Within r2SCAN+rVV10, amorphous Ba8.8O60.9Bi17.1Si13.2 (remark: a learned potential made the glass; this method failed its lab check; its conductivities tend to be low) is found to have a κ_AF(300 K) of 0.445 W/m·K and a thermal diffusivity coefficient at 300 K of 0.239 mm²/s.